Simulation summary

ordered Zr$_{0.75}$Ti$_{0.25}$Se$_{0.25}$Te$_{1.75}$ (P3m1), neutral Zr monovacancy (V$_\text{Zr}$) (site 3 of 3), 36-site supercell, all Δμ = 0 relative to the elemental phases
functional: HSE06+D3(BJ)
remark: doubtful: it includes the strain energy of another functional's geometry
E$_{form}$: 5.78 eV

W$_5$MoIr$_5$Cu (Pm), neutral W monovacancy (V$_\text{W}$) (site 1 of 5), 24-site supercell, all Δμ = 0 relative to the elemental phases
functional: optB86b-vdW
remark: doubtful: it includes the strain energy of another functional's geometry
E$_{form}$: 3.24 eV

LiAg$_2$NbSe$_4$ (P$\bar{4}$2m), neutral Nb monovacancy (V$_\text{Nb}$), 32-site supercell, all Δμ = 0 relative to the elemental phases
functional: HSE06 hybrid DFT
remark: doubtful: it includes the strain energy of another functional's geometry
E$_{form}$: 5.66 eV

KNa2Ag3P2 (R-3m), neutral K vacancy, 32-atom cell, from the pure elements
functional: r2SCAN meta-GGA
E$_{form}$: 2.00 eV